First-principles data

Ti2Ru3Bi2 in R3m by MACE-MPA-0 (machine-learned potential) → formation energy per atom -0.20 eV atom⁻¹
Ni2Nb in Immm by r2SCAN+rVV10 → mean density of states in a window of roughly ±0.4 eV centred on E_F 0.712 states/eV per atom